monoclinic ordered TiGe0.5Si1.5 (space group C2, No. 5) by GGA-PBEsol => N(E) within ~0.2 eV of EF 0.359 states/eV per atom
rhombohedral CoAl (space group R-3m, No. 166) by GGA-PBEsol => N(E) within ~0.2 eV of EF 0.919 states/eV per atom, average Fermi velocity 3.384 10⁵ m/s, spin polarisation in the vicinity of the Fermi level -29.36 %, maximum atom-resolved spin moment 0.662 Bohr magnetons
Cr2Al, (110) film, about 8 Å thick, with Si for the outermost Al by GGA-PBEsol => N(E) within ~0.2 eV of EF 0.853 states/eV per atom
D022 TaAl3, (1 0 0) slab, t_film = 11.5 Å by GGA-PBEsol => N(E) within ~0.2 eV of EF 0.398 states/eV per atom
trigonal TaMoN2 (space group P-3m1, No. 164), (10-10) slab, t_film = 5.0 Å by GGA-PBE (remark: doubtful) => N(E) within ~0.2 eV of EF 0.380 states/eV per atom
VMn (space group Pm-3m) by LDA => N(E) within ~0.2 eV of EF 0.356 states/eV per atom, average Fermi velocity 5.334 10⁵ m/s
monoclinic Mn2AlSb (space group P21, No. 4), (1 0 0) slab, t_film = 14.8 Å by GGA-PBE => N(E) within ~0.2 eV of EF 0.690 states/eV per atom, spin polarisation in the vicinity of the Fermi level -41.53 %, maximum atom-resolved spin moment 3.292 Bohr magnetons
Ag2Al3, (001)-cut slab, ~10 Å thick, indexed on the ordered crystal's axes, outermost Al replaced by Ga by revPBE (remark: doubtful) => N(E) within ~0.2 eV of EF 0.441 states/eV per atom
monoclinic TiSnS2Se2 (space group P2/m, No. 10), two-dimensional (2D) nanosheet, 2 monolayers by LDA => N(E) within ~0.2 eV of EF 0.230 states/eV per atom
orthorhombic Ta2VC3 (space group Immm, No. 71), (0 1 0) slab, t_film = 6.5 Å by GGA-PBEsol (remark: doubtful) => N(E) within ~0.2 eV of EF 0.474 states/eV per atom
monoclinic PtNiSiGe (space group P21, No. 4), (1 0 0) slab, t_film = 10.8 Å by PW91 => N(E) within ~0.2 eV of EF 0.389 states/eV per atom
orthorhombic VPtNi (space group Imm2, No. 44), (0 1 0) slab, t_film = 7.3 Å by GGA-PBE => N(E) within ~0.2 eV of EF 1.298 states/eV per atom
orthorhombic ordered W0.2Mo0.8 (space group Fmmm, No. 69), (0 1 0) slab, t_film = 6.7 Å by GGA-PBEsol => N(E) within ~0.2 eV of EF 0.910 states/eV per atom
C54 TiSi2 (space group Fddd), (010) surface, 6.2 Å film by PW91 => N(E) within ~0.2 eV of EF 0.599 states/eV per atom
B2 RuAl (space group Pm-3m), (110) surface, 8.4 Å film by WC => N(E) within ~0.2 eV of EF 0.860 states/eV per atom
D023 HfAl3 (space group I4/mmm, No. 139), (1 0 0) slab, t_film = 9.8 Å by LDA => N(E) within ~0.2 eV of EF 0.380 states/eV per atom
TaTiC2 (space group P4/mmm), (110) surface, 4.4 Å film by AM05 => N(E) within ~0.2 eV of EF 0.357 states/eV per atom
CoNiB (space group Fmmm) by GGA-PBEsol => N(E) within ~0.2 eV of EF 0.824 states/eV per atom, spin polarisation in the vicinity of the Fermi level -17.20 %, maximum atom-resolved spin moment 0.577 Bohr magnetons
hexagonal LiCu2Sn (space group P63/mmc, No. 194), (10-10) slab, t_film = 7.3 Å by LDA => N(E) within ~0.2 eV of EF 0.440 states/eV per atom
orthorhombic CoNiAl2 (space group Pmma, No. 51), (1 0 0) slab, t_film = 6.1 Å by GGA-PBEsol => N(E) within ~0.2 eV of EF 0.598 states/eV per atom
orthorhombic MoPt2 (space group Immm, No. 71), (0 0 1) slab, t_film = 16.5 Å by GGA-PBEsol => N(E) within ~0.2 eV of EF 0.752 states/eV per atom
tetragonal MnCuZn2 (space group P4/mmm, No. 123), (1 1 0) slab, t_film = 7.7 Å by GGA-PBE => N(E) within ~0.2 eV of EF 0.624 states/eV per atom, spin polarisation in the vicinity of the Fermi level -34.39 %, maximum atom-resolved spin moment 3.473 Bohr magnetons
tetragonal TiNbCu2 (space group P4mm, No. 99), (1 1 0) slab, t_film = 8.8 Å by GGA-PBEsol => N(E) within ~0.2 eV of EF 0.940 states/eV per atom
monoclinic PtCu2 (space group P21/m, No. 11), (1 0 0) slab, t_film = 8.9 Å by r²SCAN => N(E) within ~0.2 eV of EF 0.394 states/eV per atom